DFT results

| crystal | symmetry | case | method | remark | result |
|---|---|---|---|---|---|
| Au14CuGe | Amm2 | - | OFR2 | - | density of states within about 0.4 eV of the Fermi level 0.323 states/eV per atom |
| LaPdHg | P31m | - | AM05 | - | density of states within about 0.4 eV of the Fermi level 0.698 states/eV per atom |
| Y6ZnSe5 | C2/m | neutral selenium vacancy (VSe) (site 3 of 3), 36 atoms/cell | BEEF-vdW | - | density of states within about 0.4 eV of the Fermi level 0.441 states/eV per atom |
| Co5B2Si | Fmmm | platinum on the cobalt site (PtCo) (3-fold site), 1-in-20 replacement | r²SCAN | - | density of states within about 0.4 eV of the Fermi level 0.487 states/eV per atom; spin polarisation near the Fermi level -28.16 %; net spin moment of the cell 21.59 μB; largest spin moment on one atom 1.346 μB |
| FeGa4 | Im-3m | - | r²SCAN | - | density of states within about 0.4 eV of the Fermi level 0.289 states/eV per atom; spin polarisation near the Fermi level 56.79 %; largest spin moment on one atom 1.888 μB |
| La5SnTe4 | I4/m | lutetium on the lanthanum site (LuLa) (next to 1 Sn and 5 Te), 1-in-15 replacement | rev-vdW-DF2 | - | density of states within about 0.4 eV of the Fermi level 0.499 states/eV per atom |
| MgMnIn4Se8 | R3m | bismuth on the selenium site (BiSe) (next to 3 In and 1 Mg), 1-in-16 replacement | r²SCAN | not the ground state | density of states within about 0.4 eV of the Fermi level 0.173 states/eV per atom; spin polarisation near the Fermi level 45.50 %; net spin moment of the cell 9.115 μB; largest spin moment on one atom 4.525 μB |
| Ru5Rh3Pt2 | P3m1 | copper on the rhodium site (CuRh) (site 3 of 3), 16.7% Cu-doped | PBEsol+SOC | - | density of states within about 0.4 eV of the Fermi level 1.141 states/eV per atom |
| Mg3AuN | Pm-3m | neutral gold-on-magnesium antisite (AuMg), 40 atoms/cell | r²SCAN | - | density of states within about 0.4 eV of the Fermi level 0.301 states/eV per atom |
| CrGa4 | R-3m | tungsten on the chromium site (WCr), 1-in-5 replacement | LDA | - | density of states within about 0.4 eV of the Fermi level 0.248 states/eV per atom |
| MnNi5P | P4/mmm | neutral nickel-on-phosphorus antisite (NiP), 28 atoms/cell | r2SCAN+rVV10 | - | density of states within about 0.4 eV of the Fermi level 0.743 states/eV per atom; spin polarisation near the Fermi level -21.93 %; net spin moment of the cell 21.23 μB; largest spin moment on one atom 3.675 μB |
| Mg2Rh | I4/mmm | neutral magnesium vacancy (VMg), 27 atoms/cell | TPSS | - | density of states within about 0.4 eV of the Fermi level 0.377 states/eV per atom |
| Ba4Sr5Ir | I4/mmm | neutral strontium vacancy (VSr) (14-fold site), 30 atoms/cell | r2SCAN+SOC | - | density of states within about 0.4 eV of the Fermi level 1.174 states/eV per atom |
| RuCo2CuAl4 | C2/m | - | TASK | - | density of states within about 0.4 eV of the Fermi level 0.327 states/eV per atom |
| Y3Fe4Si4 | I-43m | - | HSE06 | - | density of states within about 0.4 eV of the Fermi level 0.553 states/eV per atom |
| Ti3TaNb2Ru6 | P-3m1 | - | MN12-L | - | density of states within about 0.4 eV of the Fermi level 0.786 states/eV per atom |
| TaFe4Au | F-43m | - | MN15-L | - | density of states within about 0.4 eV of the Fermi level 0.643 states/eV per atom; spin polarisation near the Fermi level -38.40 %; largest spin moment on one atom 2.844 μB |
| NbPdSi | Pnma | - | optB88-vdW | - | density of states within about 0.4 eV of the Fermi level 0.571 states/eV per atom |
| YScIr | P31m | hafnium on the yttrium site (HfY), 1-in-9 replacement | PBEsol | - | density of states within about 0.4 eV of the Fermi level 0.993 states/eV per atom |
| Zr12PdIn3 | P4/mmm | titanium on the zirconium site (TiZr) (site 3 of 5), 4.17% Ti-doped | HSEsol | doubtful: the cells may differ in a second way, such as a distortion that only some of them made, so their differences needn't come from the stated change | density of states within about 0.4 eV of the Fermi level 0.777 states/eV per atom |
| Pt3AuAs8 | R-3 | neutral arsenic vacancy (VAs) (next to 1 As and 3 Pt), 24 atoms/cell | r²SCAN | - | density of states within about 0.4 eV of the Fermi level 0.292 states/eV per atom |
| TiPtPd | Pnma | neutral platinum vacancy (VPt), 24 atoms/cell | HSE06 | - | density of states within about 0.4 eV of the Fermi level 0.484 states/eV per atom |
| tetra-auricupride (AuCu) | - | vanadium on the gold site, 1-in-16 replacement | PBEsol | - | density of states within about 0.4 eV of the Fermi level 0.371 states/eV per atom; spin polarisation near the Fermi level 10.38 %; net spin moment of the cell 2.797 μB; largest spin moment on one atom 2.017 μB |
| Y2PtAl6Ge4 | R-3m | neutral platinum vacancy (VPt), 52 atoms/cell | r²SCAN | - | density of states within about 0.4 eV of the Fermi level 0.233 states/eV per atom |
| La2Ni2GeSi | P4mm | zinc on the silicon site (ZnSi), 1-in-4 replacement | HSE06 | - | density of states within about 0.4 eV of the Fermi level 0.503 states/eV per atom |
| Ba2Mg2Ga | C2/c | neutral gallium-on-magnesium antisite (GaMg), 40 atoms/cell | HSE06 | - | density of states within about 0.4 eV of the Fermi level 0.519 states/eV per atom |
| Yb3Si5 | P31m | Zn substituting for Si (3-fold site), 1 in 15 | HSE06 | - | density of states within about 0.4 eV of the Fermi level 0.413 states/eV per atom |
| Sr2Pt4CuAl3 | P-4m2 | lithium on the copper site (LiCu), 1-in-4 replacement | r²SCAN | - | density of states within about 0.4 eV of the Fermi level 0.420 states/eV per atom |
| Sr5Ge2Si | I4/mcm | neutral germanium vacancy (VGe), 32 atoms/cell | PBEsol | - | density of states within about 0.4 eV of the Fermi level 0.440 states/eV per atom |
| Sc2CuGa2 | P4/mbm | neutral gallium-on-scandium antisite (GaSc), 30 atoms/cell | r²SCAN | - | density of states within about 0.4 eV of the Fermi level 0.570 states/eV per atom |
| Y4ScAs5 | I4/m | Ti substituting for Sc, 1 in 4 | LDA | - | density of states within about 0.4 eV of the Fermi level 0.186 states/eV per atom |
| Mn6B2Si | Immm | neutral silicon vacancy (VSi) (10-fold site), 36 atoms/cell | PBEsol | doubtful | density of states within about 0.4 eV of the Fermi level 1.004 states/eV per atom; spin polarisation near the Fermi level 5.95 %; net spin moment of the cell 3.416 μB; largest spin moment on one atom 1.755 μB |